cesium mercury sulfide (Cs2Hg2S3) (Amm2) by DFT (r2SCAN) → G-modulus 5 GPa, elastic modulus (E) 13 GPa
Mn(O2)(OH)2·4H2O (C2/c) by r2SCAN+U+rVV10 → formation energy from the elements -1.06 eV atom⁻¹
Ti2Mn3Si (R-3m), double counting: fixed, bands: pbesol, kelvin: 600 by PBEsol+DMFT at 600 K with a fixed double counting → DMFT magnetic-ion character of the band-edge states (lesser of the two edge values, 0 if there is no gap or a broad band defines it) 0.00 %
barium tungsten sulfide (Ba2WS5) (P212121) by DFT (r2SCAN) → net spin moment 0.00 μ_B/atom
cesium silver fluoride (CsAg2F6) (P4/m) by DFT (r2SCAN) → net spin moment 0.00 μ_B/atom
yttrium copper magnesium sulfide (Y2Cu2MgS5) (Cmcm) by r2SCAN+rVV10 → net spin moment 0.00 μ_B/atom
cobalt silicide (Co3Si5) (C2/m) by DFT (r2SCAN) → formation energy from the elements -0.40 eV atom⁻¹
Na4MoSe5 (R-3m) by DFT (r2SCAN) → V/N 22.8 A^3/atom